Computed values

formula	symmetry	system	functional	remark	⁶⁷Zn isotropic hyperfine interaction A_iso [MHz]	Zn-67 anisotropic HFCC A_dip (A∥ = A_iso + 2A_dip) [MHz]
β-Ga2O3	C2/m	Zn on Ga's site next to interstitial Li, charge +1, spin 1/2, on the Ga site with 4 O at a mean 1.84 Å, about C1 symmetry, nucleus: Zn with 4 O at 1.85 to 2.02 Å and 1 Li at 2.27 Å, part of the defect, 1.92 Å from the atom with the most spin	r2SCAN on HSE06 geometries	the isotropic part lacks core polarization	-14.8	-1.75
zincite (zinc(II) oxide)	-	Ag–N complex (Ag_Zn–N_O), charge -1, spin 1/2, about C3v symmetry, nucleus: Zn with 4 O at 1.97 to 2.01 Å, 2.96 Å from the atom with the most spin	HSE06 hybrid DFT	the isotropic part lacks core polarization	-2.42	0.31
corundum (aluminum oxide)	-	N–Zn complex (N_O–Zn_Al), charge 0, spin 1, about C1 symmetry, nucleus: Zn with 5 O at 1.91 to 2.22 Å and 1 N at 2.28 Å, part of the defect, 2.28 Å from the atom with the most spin	HSE06 hybrid DFT	the isotropic part lacks core polarization	-11.3	2.88
w-aluminum nitride	-	C–Zn complex (C_N–Zn_Al), charge -1, spin 1/2, about C3v symmetry, nucleus: Zn with 3 N at 2.00 Å and 1 C at 2.12 Å, part of the defect, 2.12 Å from the atom with the most spin	PBEsol on HSE06 geometries	the isotropic part lacks core polarization	10.3	15.0